formula & space group & system & functional & remark & result \\
\hline
the reaction SiH2Cl2* → SiH2Cl* + Cl* on Si-terminated ZrSi2(021) (axes c < a < b) & - & - & harmonic transition-state theory on optB88-vdW//rev-vdW-DF2 & the same calculation in rev-vdW-DF2 missed its lab check on barriers; DFT didn't follow the whole path & log10 of the forward rate constant in s⁻¹ (200 °C) 9.9; log10 of the forward rate constant in s⁻¹ (300 °C) 10.3; log10 of the forward rate constant in s⁻¹ (400 °C) 10.6; log10 of the backward rate constant in s⁻¹ (300 °C, per site at unit coverages) -2.0; log10 of the reaction probability per collision from the gas (300 °C) -1.8 \\
amorphous In-Ga oxide (In:Ga = 1:2) & - & In atom (bonded to 5 O; 2.63 Å from the defect) at interstitial H (charge -1; as a hydroxyl; nearest metals In at 2.6 Å, In at 2.7 Å, Ga at 2.9 Å, Ga at 3.0 Å and Ga at 3.2 Å) & HSE06 on r2SCAN geometries & such values missed their lab check, which had only other elements; a learned potential made the glass; metals trap two of the electrons, and in HSE06 such forms are almost never as stable as charge +1; includes a lasting rearrangement of the glass; the sign means little, as η is near 1 & quadrupole coupling C_Q of ¹¹⁵In 327 MHz \\
Al adatom at a close-packed step edge on Al(100) & - & - & transition-state theory on RPBE with r2SCAN+rVV10's prefactor & the same calculation in r2SCAN+rVV10 missed its lab check on barriers; the prefactor is assumed, and may be tenfold off & rate per path of descending the step by exchange (25 °C) 3.2e+07 s⁻¹; rate per path of descending the step by exchange (100 °C) 4e+08 s⁻¹; rate per path of descending the step by exchange (250 °C) 6.9e+09 s⁻¹; rate per path of descending the step by exchange (400 °C) 3.3e+10 s⁻¹ \\
amorphous In-Ga-Zn oxide (In:Ga:Zn = 5:1:3) & - & O atom (bonded to 1 In, 1 Ga and 1 Zn at 1.82 to 2.16 Å), defect-free, quenched sample 1 & HSE06 on r2SCAN geometries & such values missed their lab check; a learned potential made the glass & quadrupole coupling C_Q of ¹⁷O 5.71 MHz \\
polar Pca2₁ phase of HfO₂ with 6.25 cat.% Al and 6.25 cat.% Nb & - & (001) film, ε_xx = ε_yy = -2%, single SQS cell (Hf₂₈Al₂Nb₂O₆₄) & r2SCAN+rVV10 & not checked against measurements & mean static permittivity (at fixed strain) 20.3; static permittivity normal to the film (at fixed strain) 21.7; mean optical permittivity 4.80; static permittivity along the long axis a (at fixed strain) 18.0; static permittivity along b (at fixed strain) 21.2; static permittivity along the polar axis c (at fixed strain) 21.7 \\
cobalt (Co) & P6₃/mmc & open [1-100] step on the (0001) surface, average over 11-fold coordinated Co atoms (neighbors within 2.92 Å) and both alternating single-layer steps on the unreconstructed stepped (1 1 -2 10) surface with 6.1 Å wide terraces & GGA-PBEsol & - & outward displacement from the bulk site (normal to the vicinal surface) 0.05 Å; mean change in its bond lengths from the bulk -0.2 %; centre of its occupied d states (relative to the Fermi level) -2.22 eV; atomic magnetic moment 1.63 μB \\
gaseous CH2Br⁻ & - & singlet, anion of: bromomethyl radical & ωB97X-D3(BJ) & - & Hirshfeld charge on the C atom -0.51 e; Hirshfeld charge on each H atom -0.04 e; Hirshfeld charge on the Br atom -0.40 e \\
cyclo-[CCHCHCHCH] on Si-terminated NbSi₂(10-12) & - & - & r2SCAN+rVV10//rev-vdW-DF2 & the same calculation in rev-vdW-DF2 missed its lab check; the surface itself rearranges & formation energy (against CH4(g) and H2(g)) 5.62 eV \\
alpha-quartz silica & P3₂21 & C_Si–Kᵢ, charge +1, C1 symmetry, local vibrational mode: the 2nd highest of 4, in a phonon gap & r²SCAN & may depend on the cell's size and k-points & share of the mode's kinetic energy (on the defect's C) 0.55; share of the mode's kinetic energy (on a nearby O) 0.07; share of the mode's kinetic energy (on an O 1.43 Å from the defect's C, the higher in share of 2 such) 0.06; share of the mode's kinetic energy (on an O 1.43 Å from the defect's C, the lower in share of 2 such) 0.04; share of the mode's kinetic energy (on an O 1.36 Å from the defect's C, the higher in share of 2 such) 0.04; share of the mode's kinetic energy (on a nearby Si) 0.02 \\
isolated system of one neutral germanium atom and one neutral strontium atom & - & lowest state found, E(AB) − E(A) − E(B) & scalar-relativistic PBE0 & not checked against measurements & interaction energy (1.3 Å apart) 44.74 eV; interaction energy (1.4 Å apart) 30.18 eV; interaction energy (1.5 Å apart) 20.42 eV; interaction energy (1.6 Å apart) 13.85 eV; interaction energy (1.8 Å apart) 6.359 eV; interaction energy (2 Å apart) 2.861 eV \\
B2 nickel monoaluminide & - & Ni_Al defect & RPBE & not checked against measurements & isotropic principal value of the elastic dipole (positive if it expands the crystal) -2.5 eV \\
the reaction CCHCHCHC(C)CC* → CCHCHCHCC* + C2* on Mo(321) & - & - & rev-vdW-DF2 & this method missed its lab check & activation barrier from the adsorbed reactant 0.34 eV \\
reaction of H₃PO₄ with SiH₂(SiH₃)₂ in water to give P(O)(OH)₂(OSiH₂SiH₃) and SiH₄ & - & undissociated solutes at 1 mol L⁻¹ in pure water, no explicit solvent molecules & ωB97M-V/C-PCM//B3LYP-D4 & checked against only a few measurements & Gibbs energy of reaction at 25 °C -72.8 kJ/mol \\
gas-phase elimination of an atomic fluorine anion from SnF₃Br⁻ to leave SnF₂Br & - & - & ωB97M-V//ωB97X-D3(BJ) & not checked against measurements & dissociation energy at 0 K 3.79 eV \\
bare W(110) & - & tetrakis(tert-butoxo)hafnium adsorbed on a full inhibitor layer of ethanol (bound by EtOH → C2H5O* + ½ H2; 6.7 per nm²), less one molecule per cell,, 1.48 nm² cell & optB88-vdW//r2SCAN+rVV10 & not checked against measurements; the reference layer relaxed to a lower form & molecular adsorption energy (negative if bound) -1.20 eV \\
crystalline silicon (Fd-3m) doped to 1.5×10²¹ cm⁻³ with substitutional boron (3.12 atomic percent) & - & periodic dopants in the neutral charge state, lattice vectors of the r2SCAN-relaxed undoped host, spin-orbit effects omitted & HSE06 on r2SCAN geometries & not checked against measurements & shift of the valence band edge on doping (aligned at the host's cores) 0.186 eV; spectral weight kept by the valence band edge 99 %; share of the valence band edge on B 4.3 %; shift of the conduction band edge on doping (aligned at the host's cores) 0.134 eV; spectral weight kept by the conduction band edge 99 %; share of the conduction band edge on B 1.2 % \\
gas-phase reaction Hf(N(CH3)2)3Cp + cyclo[NHSiH2NHSiH2] → Hf(cyclo[NSiH2NHSiH2])(N(CH3)2)2Cp + HN(CH3)2 & - & second reactant: a molecular model of a silazane ring of two Si; surface modeled: silicon nitride & ωB97X-D3(BJ) & - & Hf-N distance (reacting bond in the first reactant) 2.05 Å; Hf-N Mayer bond order (reacting bond in the first reactant) 1.04; Hirshfeld charge on the Hf in the first reactant 0.63 e \\
Nb_3 cluster supported on a MoS₂ monolayer & - & most stable 3D or vertical isomer & r2SCAN+rVV10 & - & shortest Nb-Nb distance within the cluster 2.21 Å; shortest distance to a surface S atom 2.33 Å; net Bader charge on the cluster 1.38 e; net Hirshfeld spin moment on the cluster 0.5 μB; adhesion energy against the free cluster frozen in this shape (positive if bound) 3.69 eV \\
gaseous tris(acetylacetonato)aluminium (Al(acac)3) & - & O atom (bonded to C and Al; one of 6 alike), free molecule & r2SCAN ΔSCF on r2SCAN+rVV10 geometries & its lab check passed, but lacked some of these elements & core-level O 1s binding energy (from the vacuum level, calibrated to one measured line) 536.81 eV; core-level O 1s binding-energy shift (relative to O bonded to 2 H in gaseous H2O) -3.09 eV; initial-state part of the O 1s shift (relative to O bonded to 2 H in gaseous H2O) -0.65 eV; final-state (screening) part of the O 1s shift (relative to O bonded to 2 H in gaseous H2O) -2.44 eV \\
the gas-phase protolysis IrCl(CO)3 + N2H4 → Ir(NH2NH)(CO)3 + HCl & - & - & ωB97X-D3(BJ) & - & Ir-N distance (new bond in the first product) 1.97 Å; Ir-N Mayer bond order (new bond in the first product) 0.82; Hirshfeld charge on the Ir in the first product 0.01 e; H-Cl distance (new bond in the second product) 1.28 Å; H-Cl Mayer bond order (new bond in the second product) 0.99 \\
Mo₃Al & Pm-3n & Cl bound to the Al vacancy & r2SCAN+rVV10 on rescaled r2SCAN geometries & not checked against measurements & log10 of the vacancies per host atom needed to trap half of the Cl (100 °C) -80.3; log10 of the vacancies per host atom needed to trap half of the Cl (400 °C) -45.5; log10 of the vacancies per host atom needed to trap half of the Cl (800 °C) -29.3 \\
dissociative electron attachment to gas-phase ZnCl₂(C₂H₄) yielding Cl⁻ and ZnCl(C₂H₄) & - & - & ωB97M-V//ωB97X-D3(BJ) & not checked against measurements & thermochemical threshold energy at 0 K 0.70 eV \\
Co3 cluster adsorbed on Si(111) with 1 ML H (H to top Si atom ratio of 1:1) & - & lowest-energy structure found, surface reactions included & GGA-PBEsol & the same calculation in r2SCAN+rVV10 missed its lab check; an atom lies within the surface; includes the cost of raising sunken adatoms to the surface; it reacts with the surface, and a lower structure may well be missing & binding energy per atom against isolated adatoms (positive if bound) 0.38 eV \\
ZnEt2 adsorbed on bare GaN(10-10) & - & undissociated, 0.55 molecules/nm² & RPBE-D3//r2SCAN+rVV10 & not checked against measurements; at best metastable, as a reacted form is lower in r2SCAN+rVV10 & adsorption energy (negative if bound) -1.31 eV \\